monoclinic La2RhZnIn (space group P21/m)
functional: r2SCAN meta-GGA
electrons per atom (filled shells, Zn 3d): 9.9
band centre from the Fermi level (filled shells, Zn 3d): -7.22 eV
electrons per atom (filled shells, In 5s): 1.3
band centre from the Fermi level (filled shells, In 5s): -5.43 eV
electrons per atom (filled shells, In 5p): 2.6
band centre from the Fermi level (filled shells, In 5p): -1.56 eV

SrIr4Si2 (space group P42/mnm)
functional: r2SCAN meta-GGA
plasma frequency: 3.22 eV
rms Fermi velocity: 4.13 ×10⁵ m/s
resistivity times mean free path: 21.3 ×10⁻¹⁶ Ω m²
lowest plasma frequency: 2.88 eV
highest plasma frequency: 3.82 eV
resistivity times mean free path along best axis: 15.0 ×10⁻¹⁶ Ω m²

Ni7Sn2SiP2 (space group I4/mmm)
functional: r2SCAN meta-GGA
states at Fermi level with spin-orbit coupling: 0.30 per eV per atom

monoclinic Zr2TiNi3PdAs4 (space group Pm)
functional: r2SCAN meta-GGA
electrons per atom (filled shells, Zr 4d): 3.1
band centre from the Fermi level (filled shells, Zr 4d): -3.04 eV
electrons per atom (filled shells, Ti 3d): 2.9
band centre from the Fermi level (filled shells, Ti 3d): -2.25 eV
electrons per atom (filled shells, Ni 3d): 8.9
band centre from the Fermi level (filled shells, Ni 3d): -2.26 eV

tetragonal Sc2ZnGa9 (space group P4/mmm)
functional: r2SCAN meta-GGA
interband ε2 (3 eV): 12
interband ε2 (5 eV): 5.5

cubic AmS (space group Fm-3m)
functional: r2SCAN meta-GGA
net magnetic moment: 3.48 μB per atom

trigonal RbNaPtH6 (space group P312)
functional: r2SCAN meta-GGA
volume: 15.6 Å³ per atom

orthorhombic Y2Ti3Sn4 (space group Pnma)
functional: r2SCAN meta-GGA
calculated band gap: 0.00 eV

tetragonal Ti8Zn (space group I4/mmm)
functional: r2SCAN meta-GGA
states at the Fermi level per eV per atom of its element (Ti 3d): 0.73
states at the Fermi level per eV per atom of its element (Zn 3d): 0.010

Rh2AgZn3 (space group Cmmm)
functional: r2SCAN meta-GGA
mean Bader basin volume (Rh): 16.9 Å³
mean Bader basin volume (Ag): 16.1 Å³
mean Bader basin volume (Zn): 11.1 Å³

hexagonal Sr6PdSb2 (space group P-62m)
functional: r2SCAN+rVV10
mean Bader basin volume (Sr): 24.2 Å³
mean Bader basin volume (Pd): 59.4 Å³
mean Bader basin volume (Sb): 57.5 Å³

orthorhombic MgPt2In2 (space group Pmmn)
functional: r2SCAN meta-GGA
states at the Fermi level: 0.40 per eV per atom

tetragonal Ba2CuO4 (space group I4/mmm)
functional: r2SCAN meta-GGA
unscreened plasma energy of free electrons: 3.08 eV
least unscreened plasma energy over polarisations: 0.77 eV
lowest plasmon: 3.20 eV
width of clear window above plasmon: 2.82 eV
sunlight absorbed by an opaque piece: 58 %
daylight through a 10 nm film: 55 %

trigonal Ge3Te2Se (space group P3m1)
functional: r2SCAN+rVV10
distance to the next valence band: 0.39 eV

BaRhZnGa (space group R3m)
functional: r2SCAN meta-GGA
electrons per atom (filled shells, Ba 5p): 6.0
band centre from the Fermi level (filled shells, Ba 5p): -14.09 eV
electrons per atom (filled shells, Rh 4d): 8.7
band centre from the Fermi level (filled shells, Rh 4d): -2.21 eV
electrons per atom (filled shells, Zn 3d): 10
band centre from the Fermi level (filled shells, Zn 3d): -7.51 eV

tetragonal Li2BaSiS4 (space group I-42m)
functional: r2SCAN meta-GGA
mean electron effective mass: 0.45 electron masses

tetragonal Rb2AgZnF6 (space group I4/mmm)
functional: r2SCAN meta-GGA
electron mass (in the ab plane): 3.0 m_e
electron mass (along c): 6.5 m_e

rhombohedral SrNi2TeO6 (space group R3)
functional: r2SCAN+U
calculated least direct gap: 2.58 eV
calculated band gap with spin-orbit coupling: 2.56 eV

orthorhombic CaGeS2 (space group Pmn21)
functional: r2SCAN shifted to the HSE06 gap
refractive index at long wavelengths: 3.04
electronic permittivity: 9.22
refractive index at 589 nm: 3.38
birefringence at long wavelengths: 0.382
birefringence at 589 nm: 0.782
onset of direct absorption at 1 per μm: 1.59 eV

tetragonal Ba2Pd4Ga3Sn (space group P-4m2)
functional: r2SCAN meta-GGA
field gradient Vzz (Ba): -1.14 ×10²¹ V/m²
field gradient's asymmetry (Ba): 0.00
quadrupole coupling size (Ba): 6.52 MHz
highest NQR line (Ba): 3.26 MHz
field gradient Vzz (Sn): -11.5 ×10²¹ V/m²
field gradient's asymmetry (Sn): 0.00

tetragonal Ti2Pd2AlSb (space group I-42d)
functional: r2SCAN meta-GGA
electrons per atom (filled shells, Ti 3d): 2.8
band centre from the valence band top (filled shells, Ti 3d): -1.53 eV
electrons per atom (filled shells, Pd 4d): 9.2
band centre from the valence band top (filled shells, Pd 4d): -4.09 eV
electrons per atom (filled shells, Al 3p): 2.5
band centre from the valence band top (filled shells, Al 3p): -1.95 eV

orthorhombic AgGaAl14 (space group Amm2)
functional: r2SCAN meta-GGA
electrons per atom (filled shells, Al 3p): 2.1
band centre from the Fermi level (filled shells, Al 3p): -4.58 eV

tetragonal SrNiPtGa2 (space group P4/nmm)
functional: r2SCAN meta-GGA
mean Bader basin volume (Sr): 17.7 Å³
mean Bader basin volume (Ni): 16.9 Å³
mean Bader basin volume (Pt): 27.2 Å³
mean Bader basin volume (Ga): 16.0 Å³

cubic ordered In1.5Ga0.5O3 (space group Ia-3)
functional: r2SCAN shifted to the HSE06 gap
refractive index at long wavelengths: 1.98
electronic permittivity: 3.93
refractive index at 589 nm: 2.04
Abbe number: 22
onset of direct absorption at 1 per μm: 3.50 eV
calculated onset above band gap: 0.75 eV

orthorhombic Er3Pt2Ga9 (space group Immm)
functional: r2SCAN meta-GGA
colour CIELAB (L*): 80
colour CIELAB (a*): 0.00
colour CIELAB (b*): 0.00
colour CIELAB (C*): 1

tetragonal La2Pd3InGe4 (space group P-4m2)
functional: r2SCAN meta-GGA
electrons per atom (filled shells, La 5d): 2.1
band centre from the Fermi level (filled shells, La 5d): -2.60 eV
electrons per atom (filled shells, La 4f): 0.2
band centre from the Fermi level (filled shells, La 4f): -1.76 eV
electrons per atom (filled shells, Pd 4d): 9.2
band centre from the Fermi level (filled shells, Pd 4d): -3.61 eV

rhombohedral GaCrF6 (space group R-3)
functional: r2SCAN+U
bulk over shear modulus: 0.89
longitudinal sound speed: 5.04 km/s
transverse sound speed: 3.38 km/s
mean sound speed: 3.69 km/s
Debye temperature: 486 K
minimum lattice thermal conductivity: 1.3 W/(m K)

MnO2 (space group I4/m)
functional: r2SCAN+U
mean Bader basin volume (Mn): 6.7 Å³
mean Bader basin volume (O): 12.4 Å³

hexagonal Sc6IrSb2 (space group P-62m)
functional: r2SCAN meta-GGA
absorption of a small sphere in water (400 to 700 nm): 15 μm²/μm³
absorption of a small sphere in water (700 to 1350 nm): 6.4 μm²/μm³

monoclinic In6Sn5 (space group C2/m)
functional: r2SCAN meta-GGA
formation energy: 0.07 eV per atom

tetragonal Ba3ZrTa4O15 (space group P4/mbm)
functional: r2SCAN meta-GGA
electrons per atom (filled shells, Ba 5p): 5.9
band centre from the valence band top (filled shells, Ba 5p): -10.86 eV
electrons per atom (filled shells, Zr 4d): 1.8
band centre from the valence band top (filled shells, Zr 4d): -3.16 eV
electrons per atom (filled shells, Ta 5d): 2.3
band centre from the valence band top (filled shells, Ta 5d): -3.99 eV

monoclinic In2CrZr2S6 (space group C2/m)
functional: r2SCAN meta-GGA
electron mass (at 8° from a): 0.59 m_e
electron mass (along b): 1.9 m_e
electron mass (at 8° from the normal to the ab plane): 2.5 m_e